| Crystal | Symmetry | Theory | D(E) averaged from about 0.2 eV below to about 0.2 eV above EF [states/eV per atom] |
|---|---|---|---|
| IrTi5 | Cmmm | WC | 1.379 |
| Al2NiNb | Pmmn | optB86b-vdW | 0.590 |
| RhZrMg | P4/nmm | HSE06 | 0.419 |
| anti-rutile dititanium nitride | - | OFR2 | 0.477 |